First-principles data

At the rev-vdW-DF2 level, CHCCH/Rh(111) shows a minimum adsorbate–surface C–Rh distance of 2.03 Å, a C-H bond length of the adsorbed species of 1.09 Å and an intramolecular C–C bond length of the adsorbed species of 1.38 Å.